Simulation summary

When CoNi₂Cd₃ (P4/mmm, tetragonal) is calculated with PBEsol (remark: without LO-TO splitting), the ω_max(Γ) is 218 cm⁻¹.
When AuCOBr (Pmn2₁, orthorhombic) (lattice parameters set to CuCOBr values) is calculated with SOGGA11-X, the calculated E_gap is 5.32 eV.
When Ga₂AlPTe₃ (Cm, monoclinic) is calculated with r²SCAN, the mean nearest-neighbour (NN) distance of gallium for a coordination number of 4 is 2.576 Å.
We ran PBEsol on KAlSe₂ (C2, monoclinic) and found that its polycrystalline shear modulus in the Voigt-Reuss-Hill approximation is 5.27 GPa, its polycrystalline Young's modulus (Hill) is 14.13 GPa, its maximum phonon frequency at Γ (simulation cell) is 441.6 cm⁻¹, its Hill-averaged Poisson ratio is 0.340, its isotropic aggregate VP is 2.802 km s⁻¹ and its transverse sound velocity vt of the polycrystalline aggregate is 1.378 km s⁻¹.